Simulation summary

crystal; symmetry; case; theory; remark; result
Si2H6* → 2 SiH3* on Si-precovered Ru(10-15) (5.9 Si/nm²); -; surface cell area 1.35 nm²; harmonic transition-state theory on r2SCAN+rVV10//rev-vdW-DF2; "the same calculation in rev-vdW-DF2 missed its lab check on clean surfaces' barriers; an adsorbate has partly split; an adsorbed state may be short-lived; it may split as it lands"; "log10 kf(200 °C) in s⁻¹ 10.0; log10 kf(300 °C) in s⁻¹ 10.5; log10 kf(400 °C) in s⁻¹ 10.8"
adsorbate-free Cu (100) facet; -; "Cl atom (bonded to Zr, and to Cu of the surface; one of 4 alike) of intact adsorbed ZrCl4, 0.99 nm⁻² coverage"; RPBE ΔSCF on r2SCAN+rVV10 geometries; not checked against measurements; Cl 2p3/2 binding energy shift relative to Cl bonded to Zr in gas-phase ZrCl4 (work function of the adsorbate-free surface added) -2.88 eV
Co/Si-terminated CoSi(100) with one Si atom 3.0 Å below the surface replaced by Ir; -; -; rev-vdW-DF2; -; "Ir height above the topmost atoms of the clean surface -2.96 Å; off-site relaxation distance of iridium 0.03 Å; Ir–Co NN distance 2.48 Å; Ir–Si NN distance 2.55 Å; Bader net atomic charge Q(Ir) -0.76 e; largest shift in a host atom's position 0.31 Å"
Sc-substituted polar orthorhombic HfO2 with Sc on 12.5% of cation sites and 3.12% of the O sites vacant to compensate it; -; (111) film under 0% biaxial strain, one quasirandom Hf28Sc4O62 supercell, lowest of the unconstrained polarization-reversal paths found, 32 f.u. reversed; DFT-PBEsol; not checked against measurements; energy barrier to polarisation reversal, ΔEb 31.9 meV per formula unit
planar-constrained hexagonal h-AlN with 8.33% of the cations replaced by Be and 8.33% by Ge; -; fully relaxed, single Al40Be4Ge4N48 SQS; r2SCAN+rVV10; -; "V/N_cation 19.28 Å3; ratio of the c to the a lattice parameter 1.297"
bare (110)-oriented Mo; -; "band of the antisymmetric deformation of CH3 bonded to three Mo (mixed with the umbrella of CH3 bonded to three Mo; the lower in wavenumber of 2 such; one mode per cell) at the reacting site after the step AlMe2(OiPr) → AlMe(OiPr)* + Me*, cell area 1.1 nm²"; rev-vdW-DF2; "such values missed their lab check in r2SCAN+rVV10; the product may have lower forms"; harmonic frequency 1253 cm⁻¹
amorphous In-Ga-Zn-O (In:Ga:Zn = 1:1:4); -; "O atom (bonded to 2 Ga and 1 Zn; 3.71 Å from the defect) at interstitial H (charge +1; as a hydroxyl; nearest metals Zn at 2.4 Å, Ga at 2.4 Å, Zn at 2.6 Å, In at 2.7 Å and Ga at 3.3 Å)"; LAK on r2SCAN geometries; "such values missed their lab check; a learned potential made the glass; includes a lasting rearrangement of the glass"; oxygen-17 quadrupolar coupling C_Q 5.48 MHz
interstitial H near the interface of ZrO2/SiO2 on Si(001); -; 0.7 Å into the amorphous SiO2 from interface 2, the first interface of SiO2 with ZrO2, bonded to 1 O at charge +1, bonded to 1 Si at charge -1, Fermi level at the VBM of Si, against H2 molecules; hybrid DFT (HSE06); "one site in one model; includes a wider rearrangement of the stack; its depth differs with its charge; not checked against measurements"; formation energy of the -1 charge state 0.25 eV
the reactant complex of the gas-phase protolysis W(NH2)3Cl2 + NH3 → W(NH2)4Cl + HCl; -; doublet; ωB97M-V//ωB97X-D3(BJ); "not checked against measurements; strong spin-orbit coupling is left out"; enthalpy relative to the separated reactants at 298 K -68.1 kJ/mol
Pd2Si; P-62m; Si-site Na (Na_{Si}), most stable of the symmetry-inequivalent sites, chemical-potential limits from the pure elements or the onset of spontaneous vacancies, other compounds neglected; RPBE on r2SCAN geometries; not checked against measurements; "Na impurity formation energy in the Pd-rich limit, referenced to bulk Na -0.25 eV; Na impurity formation energy in the Si-rich limit, referenced to bulk Na 1.73 eV"
clean, 2×1-reconstructed (001) face of silicon; -; "band of the rock of GeH2 bonded to Ge (mixed with the wag of H bonded to Ge and Si; rock of GeH2 bonded to two Ge; one mode per cell) at the reacting site after the step Ge2H6(g) → Ge2H5* + H* (at the two atoms of one dimer (bare Si and bare Ge)), cell area 2.4 nm²"; DFT-PBEsol; "not checked against measurements; the product may have lower forms"; surface-normal component of the infrared intensity per cell 0.4 km/mol
hydroxylated monoclinic ZrO2(-111), with 4.5 bridging OH per nm²; -; "C atom (bonded to 3 H and C; one of 6 alike) of intact adsorbed SiH2(NHtBu)2, coverage 0.75 per nm²"; PBEsol ΔSCF on r2SCAN+rVV10 geometries; "not checked against measurements; a bond of the surface opens"; core-level C 1s binding-energy shift (relative to C bonded to 3 H and C in gaseous SiH2(NHtBu)2) -0.84 eV